Computed values

| compound | symmetry | case | measured | theory | remark | result |
|---|---|---|---|---|---|---|
| rhombohedral Sn2TiS3Se3 | R3 | [11-20] axis strained by +2%, remaining dimensions unchanged | - | vdW-DF2 | doubtful: the gap is so narrow that the bands may be crossed or inverted | theoretical smallest direct gap 0.541 eV |
| PbBPO5 | P3121 | at 1.5 GPa | - | HSE06 | - | theoretical smallest direct gap 6.210 eV |
| LiNbO3-type ZnSnO3 | R3c | +0.75% biaxial strain in the (11-20) plane | unstrained ZnSnO3 (R3c): band gap 3.4 eV | HSE06 | - | theoretical smallest direct gap 3.050 eV; energy relative to the unstrained cell 1.097 meV/atom; mean in-plane stress, positive in tension 2.310 GPa |
| triclinic C4H4N2O3 | P-1 | - | - | PBEsol+D3(BJ) | - | theoretical smallest direct gap 2.706 eV |
| SbPSe4 | P-1 | - | - | PBE0 | - | theoretical smallest direct gap 2.359 eV |
| trigonal Mg4S2SeTe | P3m1 | - | - | HSE06 | - | theoretical smallest direct gap 2.331 eV |
| monoclinic ordered InBr0.8I0.2 | C2/m | +1.2% [001]/[010] shear strain | - | GLLB-SC | - | theoretical smallest direct gap 2.295 eV |
| cubic BiScPb2O6 | Fm-3m | - | - | HSE06 | - | theoretical smallest direct gap 3.575 eV |
| CaSrZr2O6 | I-42m | at 4 GPa | - | DD-r2SCANH | - | theoretical smallest direct gap 6.231 eV |
| trigonal CaB2F8 | P-3m1 | (0001) biaxial strain, ε∥ = +1.6%, ε⊥ = 0 | - | HSE06 | - | theoretical smallest direct gap 10.07 eV |
| AgGaTeS | I212121 | - | - | LDA | - | theoretical smallest direct gap 0.427 eV |
| GeGaSbSe | P3m1 | - | - | rev-vdW-DF2 | doubtful: the gap is so narrow that the bands may be crossed or inverted | theoretical smallest direct gap 0.358 eV |